{"compound": "In2SeS", "space_group": "Cm", "method": "PBE+D3(BJ)", "energy relative to the Cm ordering with 39% unlike pairs [meV atom⁻¹]": 2.198}